Simulation summary

a-InGaZnO4 at a low density of 5.24 g/cm³, In atom (with a share of the trapped electrons; neighbours O at 2.16, 2.18, 2.20 and 2.29 Å; nearest metal Ga at 2.64 Å; 2.96 Å from the defect) at interstitial H (charge -1; as a hydroxyl; nearest metals Zn at 2.7 Å, In at 2.8 Å, Ga at 2.8 Å, In at 3.0 Å and Zn at 3.1 Å) by HSE06 ΔSCF on r2SCAN geometries (remark: not checked against measurements; a learned potential made the glass; metals trap two of the electrons, and in HSE06 such forms are almost never as stable as charge +1; includes a lasting rearrangement of the glass; without the cell's charged background, about 0.2 eV higher per unit of positive charge) -> In 3d binding energy relative to the average for indium in the defect-free film -0.69 eV